According to DFT (LDA), Sr₂TiN₂I₂ (space group I4/mmm, tetragonal) (at 10 GPa) has a calculated lowest direct band-gap energy E_dir of 0.381 eV.
At the DFT-PBEsol level, Pb₂GeSn (space group R3m, rhombohedral) shows a volume of 34.8 Å³/atom.
According to DFT-r2SCAN, Sr₂TiHfO₆ (space group Amm2, orthorhombic) (remark: doubtful) has an electron effective mass of 1.91 m₀.
According to DFT-PBEsol, NiAs-type nickel monotelluride (-1% uniaxial strain along [0001]) has a mean transverse normal strain of 0.290 %.